Relaxed structures from a DFT study of Be on Si's site next to interstitial O in SiC (P63mc)

They can include metastable forms and reference structures, such as a clean host or a free molecule. Learned potentials proposed many of the starting structures, and made any amorphous part.

A periodic cell (BeC200OSi199), relaxed in r2SCAN:
401
Lattice="15.3894 0 0 -7.6947 13.3276 0 0 0 20.1543" pbc="T T T"
Si 6.149 0.009 0.002
Si 9.233 0.01 0
Si 12.317 0.009 0.002
Si -1.527 2.672 0.004
Si 4.604 2.672 0.004
Si 7.69 2.671 -0.001
Si 10.776 2.671 -0.001
Si 9.233 5.331 -0.001
Si -4.616 7.995 -0.002
Si 7.693 7.995 -0.002
Si -3.081 10.666 -0.001
Si -0.004 10.678 -0.002
Si 3.08 10.678 -0.002
Si 6.158 10.666 -0.001
Si 9.233 10.658 0
Si -7.691 13.324 0.006
Si -4.622 13.324 0.006
Si 1.538 2.667 0.059
C 0.048 5.504 1.774
C 3.029 5.504 1.774
C 6.149 0.008 1.892
C 9.233 0.014 1.89
C 12.317 0.008 1.892
C 1.538 2.479 1.916
C -1.506 2.659 1.896
C 4.583 2.659 1.896
C 7.685 2.671 1.888
C 10.782 2.671 1.888
O 1.538 4.994 1.852
C -3.02 5.334 1.882
C 6.097 5.334 1.882
C 9.233 5.329 1.889
C -1.544 8.019 1.883
C 4.62 8.019 1.883
C 7.689 7.985 1.888
C 10.777 7.985 1.888
C 1.538 8.06 1.881
C 9.233 10.641 1.889
C -3.076 10.653 1.888
C -0.005 10.685 1.889
C 3.082 10.685 1.889
C 6.153 10.653 1.888
C -4.602 13.277 1.894
C 7.679 13.277 1.894
Si 0.012 1.711 2.538
Si 3.065 1.711 2.538
Si 6.142 1.785 2.523
Si 9.233 1.789 2.52
Si 12.324 1.785 2.523
Si -1.469 4.428 2.527
Si 4.545 4.428 2.528
Si 7.673 4.444 2.518
Si 10.793 4.444 2.518
Si -3.065 7.111 2.52
Si 6.141 7.111 2.52
Si 9.233 7.104 2.519
Si 0.009 7.204 2.531
Si 3.068 7.204 2.532
Si -4.614 9.763 2.52
Si -1.54 9.789 2.521
Si 1.538 9.819 2.521
Si 4.617 9.789 2.521
Si 7.691 9.763 2.52
Si -6.156 12.415 2.523
Si -3.073 12.421 2.524
Si 6.149 12.421 2.524
Si -0.003 12.458 2.521
Si 3.08 12.458 2.521
Be 1.538 3.897 2.874
C -0.002 1.747 4.439
C 3.079 1.747 4.439
C 6.151 1.777 4.418
C 9.233 1.782 4.415
C 12.315 1.777 4.418
C -1.519 4.437 4.413
C 4.596 4.437 4.413
C 7.686 4.444 4.412
C 10.78 4.444 4.412
C -3.071 7.105 4.414
C 0.01 7.105 4.416
C 3.067 7.105 4.416
C 6.148 7.105 4.414
C 9.233 7.105 4.414
C -4.615 9.765 4.416
C -1.534 9.769 4.417
C 1.538 9.782 4.417
C 4.611 9.769 4.417
C 7.691 9.765 4.416
C -6.156 12.423 4.421
C -3.074 12.426 4.42
C 0 12.444 4.417
C 3.077 12.444 4.417
C 6.151 12.426 4.42
C 1.538 4.376 4.516
Si 9.233 0.004 5.039
Si -1.529 2.654 5.044
Si 4.606 2.654 5.044
Si 7.69 2.666 5.038
Si 10.776 2.666 5.038
Si -3.065 5.327 5.034
Si 0.03 5.307 5.041
Si 3.047 5.307 5.041
Si 6.142 5.327 5.034
Si 9.233 5.328 5.034
Si -4.615 7.99 5.038
Si -1.533 7.991 5.043
Si 1.538 8.002 5.046
Si 4.61 7.991 5.043
Si 7.691 7.99 5.038
Si -3.076 10.653 5.042
Si -0.001 10.667 5.041
Si 3.077 10.667 5.041
Si 6.152 10.653 5.042
Si 9.233 10.651 5.041
Si -1.542 13.326 5.041
Si 4.619 13.326 5.041
Si 1.538 2.63 5.098
Si -4.616 13.308 5.051
Si 7.692 13.308 5.051
C 9.233 0.001 6.928
C -1.537 2.662 6.933
C 4.614 2.662 6.933
C 7.693 2.664 6.927
C 10.774 2.664 6.927
C -3.073 5.326 6.924
C -0.002 5.33 6.937
C 3.079 5.33 6.937
C 6.15 5.326 6.924
C 9.233 5.326 6.924
C -1.537 7.993 6.93
C 1.538 7.997 6.932
C 4.614 7.993 6.93
C 7.693 7.99 6.927
C 10.774 7.99 6.927
C -3.077 10.654 6.931
C -0.001 10.662 6.929
C 3.078 10.662 6.929
C 6.154 10.654 6.931
C 9.233 10.652 6.931
C -4.617 13.313 6.94
C -1.541 13.326 6.93
C 4.618 13.326 6.93
C 7.694 13.313 6.94
C 1.538 2.633 6.974
Si 1.538 0.867 7.582
Si 4.613 0.883 7.563
Si 7.693 0.887 7.559
Si 10.773 0.887 7.559
Si 13.853 0.883 7.563
Si 0.002 3.549 7.568
Si 3.074 3.549 7.568
Si 6.152 3.55 7.559
Si 9.233 3.551 7.557
Si 12.314 3.55 7.559
Si -1.536 6.215 7.561
Si 1.538 6.216 7.562
Si 4.612 6.215 7.561
Si 7.692 6.213 7.555
Si 10.774 6.213 7.555
Si -3.077 8.879 7.559
Si 0 8.885 7.56
Si 3.077 8.885 7.56
Si 6.154 8.879 7.559
Si 9.233 8.877 7.559
Si -4.617 11.54 7.565
Si -1.541 11.548 7.56
Si 4.617 11.548 7.56
Si 7.693 11.54 7.565
Si 1.538 11.551 7.559
C 1.538 0.876 9.472
C 4.615 0.885 9.458
C 7.694 0.887 9.454
C 10.773 0.887 9.454
C 13.852 0.885 9.458
C -0.001 3.552 9.462
C 3.078 3.552 9.462
C 6.154 3.552 9.455
C 9.233 3.551 9.453
C 12.312 3.552 9.455
C -1.54 6.218 9.457
C 1.538 6.219 9.458
C 4.617 6.218 9.457
C 7.694 6.216 9.451
C 10.773 6.216 9.451
C -3.078 8.882 9.455
C -0.001 8.885 9.455
C 3.078 8.885 9.455
C 6.155 8.882 9.455
C 9.233 8.88 9.454
C -4.617 11.544 9.459
C -1.54 11.549 9.455
C 4.617 11.549 9.455
C 7.694 11.544 9.459
C 1.538 11.551 9.454
Si 6.155 -0.001 10.078
Si 9.233 0 10.077
Si 12.312 -0.001 10.078
Si 1.538 2.66 10.082
Si 4.616 2.663 10.08
Si 7.694 2.664 10.077
Si 10.773 2.664 10.077
Si 13.85 2.663 10.08
Si -3.078 5.329 10.077
Si -0.001 5.33 10.079
Si 3.077 5.33 10.079
Si 6.155 5.329 10.077
Si 9.233 5.329 10.074
Si -1.539 7.995 10.077
Si 1.538 7.996 10.077
Si 4.616 7.995 10.077
Si 7.694 7.993 10.076
Si 10.772 7.993 10.076
Si -3.078 10.659 10.079
Si -0.001 10.662 10.076
Si 3.078 10.662 10.076
Si 6.155 10.659 10.079
Si 9.233 10.657 10.08
Si -4.617 13.321 10.085
Si 7.693 13.321 10.085
C 6.155 0 11.968
C 9.233 0.001 11.966
C 12.311 0 11.968
C -1.54 2.664 11.969
C 1.538 2.664 11.97
C 4.616 2.664 11.969
C 7.694 2.665 11.966
C 10.772 2.665 11.966
C -3.079 5.33 11.966
C -0.001 5.331 11.968
C 3.077 5.331 11.968
C 6.156 5.33 11.966
C 9.233 5.331 11.964
C -4.617 7.996 11.965
C -1.539 7.997 11.966
C 1.538 7.999 11.966
C 4.616 7.997 11.966
C 7.694 7.996 11.965
C -3.078 10.662 11.967
C -0.001 10.664 11.965
C 3.077 10.664 11.965
C 6.155 10.662 11.967
C 9.233 10.66 11.969
C -4.616 13.325 11.973
C 7.693 13.325 11.973
Si -0.001 1.776 12.6
Si 3.077 1.776 12.6
Si 6.155 1.778 12.598
Si 9.233 1.778 12.597
Si 12.311 1.778 12.598
Si -1.54 4.442 12.595
Si 1.538 4.442 12.596
Si 4.616 4.442 12.595
Si 7.695 4.442 12.594
Si 10.771 4.442 12.594
Si -3.078 7.108 12.594
Si 0 7.109 12.594
Si 3.077 7.109 12.594
Si 6.155 7.108 12.594
Si 9.233 7.107 12.595
Si -4.617 9.773 12.597
Si -1.539 9.775 12.595
Si 1.538 9.777 12.593
Si 4.616 9.775 12.595
Si 7.694 9.773 12.597
Si -6.156 12.438 12.6
Si -3.078 12.439 12.599
Si -0.001 12.441 12.596
Si 3.077 12.441 12.596
Si 6.154 12.439 12.599
C 0 1.778 14.495
C 3.077 1.778 14.495
C 6.154 1.78 14.494
C 9.233 1.78 14.493
C 12.312 1.78 14.494
C -1.54 4.444 14.49
C 1.538 4.444 14.491
C 4.617 4.444 14.49
C 7.695 4.444 14.489
C 10.771 4.444 14.489
C -3.078 7.11 14.489
C 0 7.112 14.488
C 3.077 7.112 14.488
C 6.155 7.11 14.489
C 9.233 7.109 14.491
C -4.617 9.774 14.492
C -1.539 9.779 14.489
C 1.538 9.782 14.486
C 4.616 9.779 14.489
C 7.694 9.774 14.492
C -6.156 12.44 14.495
C -3.078 12.441 14.494
C -0.001 12.444 14.492
C 3.078 12.444 14.492
C 6.155 12.441 14.494
Si 0 0.001 15.118
Si 3.077 0.001 15.118
Si 6.154 0.004 15.117
Si 9.233 0.005 15.115
Si 12.312 0.004 15.117
Si -1.538 2.668 15.117
Si 1.538 2.667 15.117
Si 4.615 2.668 15.117
Si 7.694 2.668 15.115
Si 10.772 2.668 15.115
Si -0.002 5.333 15.108
Si 3.078 5.333 15.108
Si 6.157 5.332 15.109
Si 9.233 5.332 15.114
Si 12.309 5.332 15.109
Si -4.617 7.998 15.114
Si -1.54 8.003 15.107
Si 1.538 8.006 15.103
Si 4.616 8.003 15.107
Si 7.694 7.998 15.114
Si -6.156 10.663 15.116
Si -3.078 10.665 15.114
Si -0.001 10.668 15.112
Si 3.078 10.668 15.112
Si 6.155 10.665 15.114
C 0 0.002 17.007
C 3.076 0.002 17.007
C 6.153 0.006 17.006
C 9.233 0.007 17.005
C 12.313 0.006 17.006
C -1.535 2.67 17.008
C 1.538 2.668 17.007
C 4.612 2.67 17.008
C 7.693 2.67 17.005
C 10.773 2.67 17.005
C -0.002 5.337 16.997
C 3.079 5.337 16.997
C 6.158 5.332 16.996
C 9.233 5.333 17.004
C 12.308 5.332 16.996
C -4.617 7.998 17.003
C -1.541 8.007 16.993
C 1.538 8.015 16.987
C 4.617 8.007 16.993
C 7.694 7.998 17.003
C -6.156 10.662 17.004
C -3.079 10.667 17.003
C -0.002 10.672 17.002
C 3.078 10.672 17.002
C 6.156 10.667 17.003
Si 1.538 0.89 17.644
Si 4.612 0.892 17.639
Si 7.693 0.893 17.636
Si 10.774 0.894 17.636
Si 13.854 0.892 17.639
Si 0.006 3.557 17.639
Si 3.071 3.557 17.639
Si 6.152 3.557 17.634
Si 9.233 3.557 17.635
Si 12.314 3.557 17.634
Si -1.548 6.232 17.61
Si 1.538 6.242 17.6
Si 4.625 6.232 17.61
Si 7.694 6.221 17.633
Si 10.772 6.221 17.633
Si -3.08 8.891 17.631
Si -0.002 8.896 17.625
Si 3.079 8.896 17.625
Si 6.157 8.891 17.631
Si 9.233 8.886 17.634
Si -4.619 11.553 17.635
Si -1.542 11.558 17.634
Si 1.538 11.559 17.633
Si 4.619 11.558 17.634
Si 7.696 11.553 17.635
C 1.538 0.893 19.534
C 4.609 0.895 19.535
C 7.691 0.894 19.532
C 10.775 0.894 19.532
C 13.857 0.895 19.535
C 0.009 3.571 19.544
C 3.068 3.571 19.544
C 6.148 3.557 19.532
C 9.233 3.555 19.532
C 12.318 3.557 19.532
C -1.557 6.243 19.495
C 4.633 6.243 19.495
C 7.692 6.218 19.532
C 10.774 6.218 19.532
C 1.538 6.26 19.479
C -3.082 8.891 19.526
C -0.004 8.902 19.523
C 3.081 8.902 19.523
C 6.158 8.891 19.526
C 9.233 8.881 19.53
C -4.62 11.549 19.529
C 7.696 11.549 19.53
C -1.544 11.56 19.531
C 1.538 11.561 19.53
C 4.621 11.56 19.531
Si -3.069 5.335 20.144
Si 6.146 5.335 20.144
Si -0.007 5.377 20.058
Si 3.084 5.377 20.058
Si -1.542 8.012 20.143
Si 1.538 8.025 20.138
Si 4.619 8.012 20.143

A periodic cell (BeC200OSi199, charge -1, net moment 1 μB), relaxed in r2SCAN:
401
Lattice="15.3894 0 0 -7.6947 13.3276 0 0 0 20.1543" pbc="T T T"
Si 3.076 0 0
Si 6.155 0 0.001
Si 4.616 2.667 0.001
Si 3.078 5.332 0.001
Si 6.156 5.332 0.002
Si -1.541 7.996 0
Si 1.539 7.996 0.001
Si 4.617 7.997 0.002
Si 7.694 7.997 0
Si 10.771 7.996 0
Si -3.079 10.662 0.003
Si -0.001 10.662 0.001
Si 9.232 10.662 0
C 3.073 -0.001 1.889
C 1.535 2.664 1.884
C 4.612 2.665 1.891
C 7.687 2.665 1.886
C 10.759 2.665 1.873
C 13.841 2.661 1.878
C -0.004 5.329 1.884
C 3.075 5.33 1.89
C 6.152 5.33 1.891
C 9.228 5.33 1.887
C 12.304 5.33 1.881
C -1.543 7.994 1.889
C 1.535 7.993 1.891
C 4.613 7.995 1.891
C 7.691 7.995 1.89
C 10.768 7.995 1.889
C -3.082 10.661 1.892
C -0.005 10.659 1.89
C 3.073 10.657 1.886
C 6.152 10.659 1.887
C 9.23 10.66 1.889
C -1.544 13.326 1.89
C 1.532 13.324 1.883
C 4.609 13.317 1.873
C 7.69 13.323 1.881
Si -0.006 1.772 2.506
Si 3.072 1.775 2.518
Si 6.149 1.776 2.521
Si 9.224 1.774 2.513
Si 12.291 1.766 2.49
Si -1.547 4.441 2.506
Si 1.535 4.441 2.516
Si 4.612 4.442 2.523
Si 7.69 4.441 2.52
Si 10.767 4.439 2.515
Si -3.083 7.105 2.519
Si -0.005 7.105 2.518
Si 3.074 7.106 2.523
Si 6.153 7.107 2.523
Si 9.23 7.106 2.521
Si -4.622 9.772 2.522
Si -1.544 9.77 2.523
Si 1.534 9.77 2.521
Si 4.613 9.772 2.52
Si 7.69 9.772 2.521
Si -6.161 12.437 2.519
Si -3.084 12.438 2.523
Si -0.006 12.436 2.519
Si 3.069 12.434 2.513
Si 6.149 12.437 2.515
C -0.013 1.771 4.394
C 3.069 1.774 4.415
C 6.143 1.774 4.415
C 9.215 1.77 4.404
C 12.27 1.754 4.364
C -1.551 4.436 4.394
C 1.533 4.44 4.412
C 4.61 4.441 4.42
C 7.688 4.439 4.415
C 10.765 4.437 4.409
C -3.084 7.104 4.413
C -0.008 7.103 4.415
C 3.072 7.104 4.42
C 6.151 7.106 4.418
C 9.229 7.105 4.415
C -4.623 9.771 4.416
C -1.547 9.768 4.418
C 1.53 9.765 4.415
C 4.61 9.77 4.415
C 7.689 9.772 4.415
C -6.163 12.437 4.413
C -3.087 12.437 4.418
C -0.012 12.433 4.413
C 3.061 12.427 4.404
C 6.146 12.436 4.409
Si 13.797 2.635 4.963
Si 1.528 2.659 5.024
Si 4.607 2.663 5.044
Si 7.684 2.661 5.038
Si 10.753 2.654 5.027
Si -0.012 5.326 5.024
Si 3.071 5.328 5.047
Si 6.151 5.329 5.043
Si 9.23 5.326 5.041
Si 12.305 5.324 5.038
Si -1.547 7.99 5.044
Si 1.532 7.991 5.044
Si 4.612 7.995 5.043
Si 7.691 7.995 5.041
Si 10.768 7.993 5.041
Si -3.085 10.659 5.042
Si -0.008 10.657 5.041
Si 3.068 10.656 5.038
Si 6.149 10.662 5.041
Si 9.227 10.661 5.041
Si -4.628 13.325 5.044
Si -1.548 13.324 5.041
Si 1.527 13.321 5.035
Si 4.596 13.317 5.027
Si 7.685 13.326 5.038
C 13.753 2.61 6.796
C 3.065 0.005 6.934
C 15.38 0 6.922
C 1.509 2.669 6.93
C 4.6 2.665 6.932
C 7.679 2.661 6.923
C 10.742 2.651 6.905
C -0.013 5.304 6.93
C 3.071 5.328 6.941
C 6.152 5.33 6.931
C 9.23 5.327 6.927
C 12.307 5.324 6.922
C -1.542 7.984 6.934
C 1.529 7.984 6.932
C 4.613 7.995 6.931
C 7.693 7.996 6.928
C 10.77 7.994 6.928
C -3.084 10.659 6.93
C -0.009 10.655 6.929
C 3.065 10.652 6.923
C 6.15 10.662 6.927
C 9.229 10.662 6.928
C -1.55 13.325 6.929
C 1.522 13.319 6.921
C 4.588 13.309 6.905
Si -0.121 3.485 7.329
Si 1.518 0.893 7.57
Si 4.608 0.888 7.564
Si 7.686 0.885 7.559
Si 10.758 0.881 7.553
Si 13.815 0.867 7.565
Si 9.222 3.546 7.558
Si 12.274 3.535 7.565
Si 3.064 3.555 7.577
Si 6.149 3.551 7.562
Si -1.546 6.2 7.57
Si 1.532 6.208 7.577
Si 4.617 6.22 7.565
Si 7.696 6.218 7.561
Si 10.774 6.213 7.564
Si -3.081 8.879 7.562
Si -0.005 8.879 7.564
Si 3.072 8.882 7.562
Si 6.155 8.888 7.561
Si 9.233 8.885 7.561
Si -1.545 11.548 7.561
Si 1.531 11.546 7.559
Si 4.603 11.546 7.558
Si -4.624 11.552 7.562
Si 7.689 11.556 7.564
O -0.572 3.225 8.917
C 13.813 0.829 9.418
C 10.759 0.882 9.445
C 12.241 3.552 9.418
C 1.539 0.912 9.467
C 4.621 0.89 9.46
C 7.691 0.887 9.454
C 3.16 3.567 9.472
C 6.178 3.559 9.456
C 9.216 3.551 9.45
C -1.519 6.209 9.467
C 4.637 6.232 9.459
C 7.706 6.225 9.454
C 10.785 6.225 9.455
C 1.59 6.285 9.472
C -3.074 8.886 9.457
C 0.003 8.889 9.46
C 3.092 8.903 9.456
C 6.166 8.893 9.454
C 9.241 8.89 9.455
C 1.535 11.549 9.454
C 4.605 11.538 9.45
C -4.615 11.555 9.457
C -1.54 11.551 9.456
C 7.705 11.56 9.455
C 0.358 3.762 9.755
Be 13.622 2.535 10.019
Si 3.078 0.003 10.084
Si 6.159 0 10.08
Si 9.236 0.002 10.073
Si 12.32 0.001 10.057
Si 15.343 0.037 10.065
Si 4.666 2.667 10.089
Si 7.705 2.666 10.077
Si 10.777 2.673 10.057
Si 3.108 5.349 10.091
Si 6.173 5.336 10.079
Si 9.247 5.327 10.071
Si 12.32 5.274 10.065
Si -4.613 7.992 10.077
Si -1.537 7.997 10.084
Si 1.564 8.039 10.089
Si 4.629 8.01 10.079
Si 7.703 8.002 10.076
Si -6.158 10.669 10.077
Si -3.077 10.663 10.079
Si 0.001 10.666 10.08
Si 3.083 10.672 10.077
Si 6.159 10.676 10.071
Si 1.706 2.639 10.187
Si 0.06 5.49 10.187
C -1.506 2.685 11.922
C 0.006 0.012 11.961
C 3.089 0.004 11.976
C 6.163 0.002 11.971
C 9.239 0.004 11.965
C 12.318 0.008 11.957
C 1.601 2.662 12.044
C 4.641 2.666 11.981
C 7.708 2.667 11.969
C 10.783 2.668 11.957
C -3.065 5.332 11.961
C 3.096 5.342 11.98
C 6.169 5.336 11.969
C 9.244 5.334 11.964
C 0.027 5.388 12.044
C -4.609 8 11.968
C -1.53 8.005 11.976
C 1.551 8.019 11.981
C 4.627 8.006 11.969
C 7.703 8.002 11.967
C -6.149 10.668 11.968
C -3.073 10.666 11.969
C 0.005 10.668 11.971
C 3.085 10.674 11.969
C 6.163 10.671 11.964
Si -0.011 1.802 12.569
Si 3.114 1.77 12.641
Si 6.176 1.779 12.604
Si 9.255 1.783 12.591
Si 12.361 1.806 12.554
Si -1.524 4.422 12.569
Si 4.634 4.446 12.604
Si 7.709 4.445 12.595
Si 10.79 4.44 12.585
Si 1.561 4.456 12.627
Si -3.069 7.102 12.592
Si 0.012 7.144 12.641
Si 3.089 7.122 12.604
Si 6.166 7.114 12.596
Si 9.243 7.109 12.593
Si -4.613 9.777 12.596
Si -1.535 9.78 12.6
Si 1.55 9.791 12.604
Si 4.625 9.786 12.595
Si 7.7 9.782 12.593
Si -3.071 12.44 12.6
Si 0.009 12.445 12.597
Si -6.157 12.451 12.592
Si 3.093 12.456 12.591
Si 6.161 12.456 12.585
C 0.014 1.783 14.489
C 3.101 1.774 14.524
C 6.168 1.779 14.5
C 9.243 1.781 14.491
C 12.323 1.784 14.478
C 4.626 4.446 14.501
C 7.703 4.446 14.493
C 10.781 4.447 14.488
C -1.528 4.452 14.489
C 1.552 4.451 14.514
C -3.07 7.113 14.493
C 0.008 7.131 14.524
C 3.085 7.116 14.501
C 6.162 7.113 14.494
C 9.24 7.112 14.491
C -4.612 9.777 14.494
C -1.534 9.78 14.497
C 1.546 9.784 14.5
C 4.623 9.78 14.493
C 7.7 9.778 14.491
C -6.148 12.445 14.493
C -3.07 12.441 14.497
C 0.006 12.444 14.495
C 3.085 12.447 14.491
C 6.163 12.446 14.488
Si 0.006 0.011 15.107
Si 6.163 0.002 15.118
Si 9.242 0.006 15.112
Si 12.32 0.013 15.102
Si -1.529 2.672 15.1
Si 1.546 2.665 15.118
Si 4.632 2.668 15.128
Si 7.707 2.668 15.114
Si 10.788 2.667 15.102
Si -3.066 5.332 15.107
Si 0.003 5.339 15.118
Si 3.088 5.337 15.125
Si 6.166 5.335 15.116
Si 9.244 5.333 15.11
Si -4.61 7.999 15.112
Si -1.537 8.005 15.125
Si 1.548 8.01 15.128
Si 4.624 8.004 15.116
Si 7.702 8.001 15.113
Si -6.151 10.668 15.112
Si -3.074 10.665 15.117
Si 0.005 10.668 15.118
Si 3.086 10.673 15.114
Si 6.162 10.672 15.11
Si -4.609 13.326 15.125
C 0.004 0.002 17.002
C 3.082 -0.001 17.013
C 6.159 0.002 17.008
C 9.237 0.002 17.003
C 12.316 0.004 16.998
C -1.534 2.669 16.999
C 1.545 2.668 17.01
C 4.625 2.669 17.015
C 7.699 2.668 17.005
C 10.777 2.668 16.998
C -3.074 5.335 17.002
C 0.004 5.336 17.01
C 3.085 5.336 17.013
C 6.161 5.335 17.007
C 9.238 5.334 17.002
C -4.614 7.999 17.005
C -1.539 8.002 17.013
C 1.546 8.003 17.015
C 4.622 8.001 17.007
C 7.699 8 17.004
C -6.152 10.664 17.005
C -3.076 10.664 17.009
C 0.002 10.665 17.008
C 3.082 10.666 17.005
C 6.16 10.665 17.002
Si 1.541 0.89 17.635
Si 4.62 0.89 17.639
Si 7.698 0.891 17.634
Si 10.777 0.892 17.627
Si 13.854 0.893 17.627
Si 0.002 3.556 17.632
Si 3.082 3.557 17.638
Si 6.162 3.558 17.638
Si 9.239 3.556 17.629
Si 12.316 3.556 17.627
Si -1.537 6.221 17.635
Si 1.543 6.223 17.638
Si 4.622 6.224 17.638
Si 7.7 6.222 17.634
Si 10.776 6.221 17.631
Si -3.077 8.887 17.639
Si 0.002 8.888 17.639
Si 3.083 8.89 17.638
Si 6.16 8.889 17.634
Si 9.236 8.887 17.634
Si -4.615 11.551 17.639
Si -1.537 11.552 17.638
Si 1.542 11.554 17.634
Si 4.621 11.555 17.629
Si 7.697 11.554 17.631
C 1.538 0.888 19.531
C 4.616 0.889 19.534
C 7.693 0.889 19.53
C 10.771 0.888 19.524
C 13.85 0.888 19.524
C -0.001 3.554 19.529
C 3.078 3.555 19.533
C 6.156 3.556 19.533
C 9.231 3.556 19.525
C 12.31 3.555 19.524
C -1.54 6.22 19.531
C 1.54 6.22 19.533
C 4.618 6.221 19.534
C 7.694 6.221 19.531
C 10.771 6.221 19.528
C -3.079 8.886 19.534
C 0 8.885 19.534
C 3.079 8.885 19.533
C 6.156 8.885 19.531
C 9.233 8.886 19.531
C -4.618 11.55 19.534
C 1.538 11.55 19.53
C 4.616 11.548 19.525
C 7.694 11.55 19.528
C -1.54 11.551 19.534
Si 9.232 0 20.15
Si 15.387 -0.001 20.148
Si 10.768 2.667 20.143
Si 13.848 2.665 20.145
Si 12.309 5.331 20.148
Si 4.615 13.324 20.143
Si 1.538 2.666 20.151
Si 7.693 2.667 20.152
Si -0.001 5.331 20.151
Si 9.232 5.331 20.151
Si 3.078 10.661 20.152
Si 6.155 10.662 20.151
